TaF3 (#189); r2SCAN+rVV10 (remark: the magnetic order is undecided); maximum local magnetic moment: 0.43 μB; magnetization: 0.21 T; energy gain of the FM state over the most stable alternative spin configuration: 1 meV per magnetic atom
CsCl-type TaW; r²SCAN; volume: 17 Å³ per atom
CrVOF3 (P1); r2SCAN+U; calculated bandgap: 0.8 eV
CuBeI3 (C2221); r2SCAN+rVV10; density ρ: 5.08 g/cm3; E_coh: 2.93 eV per atom
ThIrBr (#129); r2SCAN+rVV10; density ρ: 11.19 g/cm3; E_coh: 6.42 eV per atom; DOS at the Fermi level: 0.449 per eV per atom
Ho3Os4Ge13 (#223); r²SCAN (remark: 4f moments left out); net magnetization: 0.0 μB per atom
Ni3(BO3)2 (#58); HSE; maximum local magnetic moment: 1.73 μB; magnetization: 0.00 T; energy gain of the FM state over the most stable alternative spin configuration: -4 meV per magnetic atom
BaTa2Se4 (#35); HSE; calculated minimum vertical gap between the valence and conduction bands: 0.97 eV